* Sr2ZrSnO6 [Fm-3m]: DFT-r2SCAN volume 13.8 Å³ per atom
* AuCu2 [P-3m1], under uniaxial strain of -3% in the [0001] direction: rev-vdW-DF2 density of states within about 0.2 eV of the Fermi level 0.288 states/eV per atom, mean Fermi velocity 10.61 10⁵ m/s
* Co5Pd [Amm2], (001)-plane biaxial strain: +3%, cell clamped out of plane: PET-OMat-S (machine-learned potential) energy relative to the unstrained cell 26.22 meV/atom, mean in-plane stress, positive in tension 11.24 GPa
* ZrCo6Ge6 [P6/mmm], (0001) in-plane biaxial strain of +1.5%: DFT-r2SCAN density of states within about 0.4 eV of the Fermi level 0.633 states/eV per atom
* ordered Zr0.5Ti0.5Pb [Pmma]: DFT (LDA) volume 21.5 Å³ per atom
* ordered Sn0.625Si0.375 [P3m1]: DFT-PBEsol formation energy 0.17 eV per atom
* RhCo2Ni [Pmm2]: DFT-r2SCAN density of states within about 0.2 eV of the Fermi level 0.765 states/eV per atom, mean Fermi velocity 3.248 10⁵ m/s, spin polarisation near the Fermi level -57.93 %, largest spin moment on one atom 2.031 μB
* Mo [Im-3m]: AM05 density of states within about 0.2 eV of the Fermi level 0.615 states/eV per atom, mean Fermi velocity 7.942 10⁵ m/s, shear modulus (Hill average) 127.6 GPa, Young's modulus (Hill average) 333.0 GPa, elastic constant C11 501.4 GPa, elastic constant C12 176.3 GPa; vs experimental value: shear modulus = 126 GPa (polycrystal, 293 K), Young's modulus = 329 GPa (bcc), C11 = 450 GPa (bcc), C12 = 176 GPa (bcc)